Calculations on ZrPdCuAl in P-3m1 with r2SCAN yield a 450 nm reflectance of 50 %, a 550 nm reflectance of 47 %, a 633 nm reflectance of 49 % and a 650 nm reflectance of 49 %.